Computed values

Crystal & Space group & Method & Optical reflectivity R at 450 nm [%] & Optical reflectivity R at 550 nm [%] & Optical reflectivity R at 633 nm [%] & Optical reflectivity R at 650 nm [%] \\
\hline
Zr$_6$NiAl$_2$ & P-62m & DFT (r2SCAN) & 52 & 53 & 58 & 57 \\
YAu$_2$Sn$_2$ & P2$_1$/m & DFT (r2SCAN) & 59 & 61 & 60 & 60 \\
Hf$_4$MoC$_3$N$_2$ & R-3m & DFT (r2SCAN) & 33 & 37 & 59 & 61 \\
Mg$_2$AgAu & P4/mmm & DFT (r2SCAN) & 81 & 85 & 85 & 85 \\
CsCl-type GdAg & Pm-3m & DFT (r2SCAN) & 38 & 39 & 52 & 54 \\
Sc$_2$ZnIn$_5$ & Amm2 & DFT (r2SCAN) & 58 & 66 & 67 & 68 \\
CeCoSi & P4/nmm & DFT (r2SCAN) & 43 & 50 & 54 & 54 \\
Ca$_3$In$_2$Si$_4$ & C2/m & DFT (r2SCAN) & 52 & 50 & 52 & 52 \\
LaY2Ni4In2 & C2/m & DFT (r2SCAN) & 51 & 54 & 55 & 55 \\
La4Sb2AsS & P2/m & r²SCAN+rVV10 & 34 & 31 & 32 & 33 \\
LaSc2Pd9 & P4/mmm & DFT (r2SCAN) & 61 & 57 & 51 & 50 \\
La4YS5 & I4/m & DFT (r2SCAN) & 25 & 30 & 65 & 69 \\
CaPtGe2 & Cmcm & DFT (r2SCAN) & 41 & 38 & 40 & 41 \\
TiNb$_2$Mn & I4/mmm & DFT (r2SCAN) & 60 & 59 & 60 & 61 \\
SrPt4In6 & I-42m & DFT (r2SCAN) & 59 & 55 & 49 & 48 \\
ScCoIn & Cmcm & DFT (r2SCAN) & 47 & 47 & 44 & 44 \\
MgZn2-type DyMg$_2$ & - & DFT (r2SCAN) & 54 & 47 & 52 & 54 \\
LaTiIr$_2$Ga & I-4m2 & DFT (r2SCAN) & 52 & 53 & 46 & 44 \\
LaNiZn$_2$ & Cmcm & DFT (r2SCAN) & 57 & 57 & 53 & 53 \\
Hf$_4$ZrCu & P4/mmm & DFT (r2SCAN) & 50 & 53 & 61 & 61 \\
Sc3Zn & Immm & DFT (r2SCAN) & 48 & 51 & 50 & 52 \\
La3Pd3Au2 & P-62m & DFT (r2SCAN) & 40 & 38 & 41 & 41 \\
La$_4$Sb$_2$AsTe & P2/m & r²SCAN+rVV10 & 34 & 34 & 33 & 33 \\
Hf$_3$AlCN & P-3m1 & DFT (r2SCAN) & 44 & 55 & 55 & 54 \\